We ran HSE06 on WCrSi4C6 (space group P3m1, trigonal) (under biaxial strain of +1.6% in the (0001) plane) and found that its net magnetization is 0.17 Bohr magnetons per atom. When SrCrF6 (space group Fm-3m, cubic) is calculated with SCAN, the net magnetization is 0.25 Bohr magnetons per atom. When beta-USi2 (space group P6/mmm) is calculated with PBEsol, the net magnetization is 0.51 Bohr magnetons per atom. When unstrained Fe3Si (D0_3 (AlFe3 type), Fm-3m) is measured, the saturation moment per atom is 1.21 μB (6.5 K). When triiron silicide (space group Fm-3m, cubic) (under uniaxial strain of +2.4% in the [001] direction, other dimensions fixed) is calculated with HSE06, the net magnetization is 2.08 Bohr magnetons per atom. We ran r2SCAN on FeCo3Ni2 (space group Cmmm) and found that its net magnetization is 1.62 Bohr magnetons per atom. We ran PBEsol+SOC on Cs2NpBr6 (space group Fm-3m, cubic) and found that its net magnetization is 0.30 Bohr magnetons per atom. We ran PBE0 on LiCoCl3 (space group Cmc21, orthorhombic) (FM spin arrangement) and found that its net magnetization is 0.60 Bohr magnetons per atom. When MnFeAu4Ga2 (space group P4/mmm, tetragonal) is calculated with HSE06, the net magnetization is 0.96 Bohr magnetons per atom. We ran vdW-DF-cx on iron triiodide (space group R-3, rhombohedral) (with the lattice vectors of RuI3) and found that its net magnetization is 1.07 Bohr magnetons per atom. When Cr2OSBr2 (space group Pmmn, orthorhombic) (under an applied pressure of 1.5 GPa) is calculated with r2SCAN+rVV10, the net magnetization is 1.00 Bohr magnetons per atom. When Co3Ga (space group Pm-3m) is calculated with PBEsol, the net magnetization is 0.98 Bohr magnetons per atom. We ran HSE06 on Ca2CoAlO6 (space group C2/m, monoclinic) (with the lattice vectors of Ca2IrAlO6) and found that its net magnetization is 0.20 Bohr magnetons per atom. We ran GAM on Mn3Fe7Pt2Pd2 (space group P4mm, tetragonal) (remark: not the ground state) and found that its net magnetization is 2.29 Bohr magnetons per atom. When CrNiF6 (space group R-3, rhombohedral) is calculated with LDA+U, the net magnetization is 0.00 Bohr magnetons per atom. When CrMoN2 (space group P4/mmm, tetragonal) is calculated with HSE03 (remark: doubtful: the run may have ended in a false, metastable or unconverged electronic or spin state), the net magnetization is 0.32 Bohr magnetons per atom. We ran PBEsol on Co3Cu2Pd2Ni (space group P-4m2, tetragonal) (with the lattice vectors of Co3Pt2Pd2Ni) and found that its net magnetization is 0.81 Bohr magnetons per atom. When ScHfIrCo (space group F-43m, cubic) is calculated with MS-PBEl, the net magnetization is 0.26 Bohr magnetons per atom. We ran LDA on MnPd2Co (space group I4/mmm) and found that its net magnetization is 1.45 Bohr magnetons per atom. When TiNiCo2 (space group P4/mmm, tetragonal) is calculated with LDA, the net magnetization is 0.30 Bohr magnetons per atom. We ran HSE06 on lanthanum manganese oxide (space group P4/mbm, tetragonal) and found that its net magnetization is 0.80 Bohr magnetons per atom. When AgTmS2 (space group R-3m, rhombohedral) (with the lattice vectors of KTmS2) is calculated with LDA (VWN), the net magnetization is 0.47 Bohr magnetons per atom. We ran optB88-vdW on CoNi3Cu4 (space group Cmm2, orthorhombic) and found that its net magnetization is 0.29 Bohr magnetons per atom. When SrVS3 (space group Pm-3m) (on the lattice of SrSiS3) is calculated with PBEsol+SOC, the net magnetization is 0.03 Bohr magnetons per atom. When Hf2FeCo3 (space group P63/mmc) is calculated with r2SCAN, the net magnetization is 0.87 Bohr magnetons per atom.